PtSiSb (P2_1/c), at 600 kelvin by r2SCAN → phonon frequency at which cumulative κ_lat reaches 50% of the total 61 cm-1, phonon frequency at which cumulative κ_lat reaches 90% of the total 103 cm-1
VLa3O6 (Cmc2_1), at 600 kelvin by r2SCAN+U → phonon frequency at which cumulative κ_lat reaches 50% of the total 47 cm-1, phonon frequency at which cumulative κ_lat reaches 90% of the total 186 cm-1
spinel Sc2CdS4, at 300 kelvin by r2SCAN → phonon frequency at which cumulative κ_lat reaches 50% of the total 42 cm-1, phonon frequency at which cumulative κ_lat reaches 90% of the total 141 cm-1
BiCeOS2 (P4/nmm), at 300 kelvin by r2SCAN+rVV10 → phonon frequency at which cumulative κ_lat reaches 50% of the total 88 cm-1, phonon frequency at which cumulative κ_lat reaches 90% of the total 332 cm-1
BPS4 (I222), at 600 kelvin by r2SCAN+rVV10 → phonon frequency at which cumulative κ_lat reaches 50% of the total 166 cm-1, phonon frequency at which cumulative κ_lat reaches 90% of the total 288 cm-1
PtErSb (F-43m), at 600 kelvin by r2SCAN → phonon frequency at which cumulative κ_lat reaches 50% of the total 54 cm-1, phonon frequency at which cumulative κ_lat reaches 90% of the total 128 cm-1
RhNiAg2F8 (P2/m), at 300 kelvin by r2SCAN+U → phonon frequency at which cumulative κ_lat reaches 50% of the total 48 cm-1, phonon frequency at which cumulative κ_lat reaches 90% of the total 231 cm-1
Sn2OF5 (C2/m), at 300 K by r2SCAN → phonon frequency at which cumulative κ_lat reaches 50% of the total 50 cm-1, phonon frequency at which cumulative κ_lat reaches 90% of the total 257 cm-1
Ru2BaO6 (P-31m), at 600 kelvin by r2SCAN → phonon frequency at which cumulative κ_lat reaches 50% of the total 71 cm-1, phonon frequency at which cumulative κ_lat reaches 90% of the total 282 cm-1
CoNiGeO4 (Imma), at 600 kelvin by r2SCAN+U → phonon frequency at which cumulative κ_lat reaches 50% of the total 84 cm-1, phonon frequency at which cumulative κ_lat reaches 90% of the total 186 cm-1
V2Ca2BaO8 (R-3), at 300 kelvin by r2SCAN → phonon frequency at which cumulative κ_lat reaches 50% of the total 61 cm-1, phonon frequency at which cumulative κ_lat reaches 90% of the total 382 cm-1
NiTa2O6 (P321), at 600 K by r2SCAN+U → phonon frequency at which cumulative κ_lat reaches 50% of the total 54 cm-1, phonon frequency at which cumulative κ_lat reaches 90% of the total 150 cm-1
SrHfGe2O7 (C2), at 600 K by r2SCAN → phonon frequency at which cumulative κ_lat reaches 50% of the total 66 cm-1, phonon frequency at which cumulative κ_lat reaches 90% of the total 283 cm-1
InAs, at 600 kelvin by r2SCAN+rVV10 → phonon frequency at which cumulative κ_lat reaches 50% of the total 36 cm-1, phonon frequency at which cumulative κ_lat reaches 90% of the total 77 cm-1
CrSi2 (Fddd), at 600 K by r2SCAN → phonon frequency at which cumulative κ_lat reaches 50% of the total 192 cm-1, phonon frequency at which cumulative κ_lat reaches 90% of the total 350 cm-1
KSbO2 (C2/c), at 300 kelvin by r2SCAN → phonon frequency at which cumulative κ_lat reaches 50% of the total 41 cm-1, phonon frequency at which cumulative κ_lat reaches 90% of the total 330 cm-1